First-principles data

Crystal & Space group & System & Functional & Remark & Result \\
\hline
ditantalum silicide & I4/mcm & scandium-for-tantalum substitution, 1 in 16 & DFT (r2SCAN) & - & ΔE$_{sub}$ 0.1 eV \\
Sb$_4$S$_3$Te$_3$ & C2/m & - & DFT (PBE) & - & volume 31 A^3/atom \\
GeSi$_{11}$ & P3m1 & indium-for-germanium substitution, 1 in 4 & B3LYP & doubtful & net spin magnetization integrated over the cell 0.000 μ_B; maximum spin magnetic moment on a single atom 0.000 μ_B \\
HZO & Cmmm & (010) face, 3.5 Å film & DFT (PBE) & - & electron work function 5.7 eV \\
CrB-type strontium monosilicide & - & (100) face, 7.2 Å film & DFT (PBE) & - & electronic density of states near the Fermi level (within about 0.2 eV) 0.766 states/eV per atom \\
ordered Al$_{0.25}$In$_{0.25}$Ga$_{0.5}$Sb$_{0.75}$As$_{0.25}$ & No. 6 & - & revPBE+D3(BJ) & - & volume 28 A^3/atom \\
Hf$_2$N$_2$ClBr & R3m & 2D sheet, 3 layers & r2SCAN+rVV10 & doubtful & electron affinity 4.2 eV \\
MnFeP$_2$Te$_6$ & - & 2D sheet & DFT (PBE) & doubtful & spin polarization ratio near the Fermi energy -17.40 % \\
HfTiNbN3 & I4mm & - & MACE-MPA-0 (machine-learned potential) & - & bulk modulus K 269 GPa \\
Ba$_4$FeNiO$_8$ & Pc & neutral oxygen vacancy (site 4 of 8), 28-atom cell & DFT (PBE) & - & electronic density of states near the Fermi level (within about 0.4 eV) 0.244 states/eV per atom; spin polarization ratio near the Fermi energy -0.94 %; net spin magnetization integrated over the cell 13.15 μ_B; maximum spin magnetic moment on a single atom 2.518 μ_B \\
tricobalt tetraoxide & Fd$\bar{3}$m & neutral cobalt vacancy (6-fold site), 28-atom cell, O-rich & DFT (PBEsol) & - & defect formation enthalpy ΔH$_f$ -0.5 eV \\
Bi$_2$InSbTe$_6$ & - & titanium-for-bismuth substitution (site 2 of 2) in a sheet, 1 in 4 & DFT (PBEsol) & doubtful & ΔE$_{sub}$ -1.1 eV \\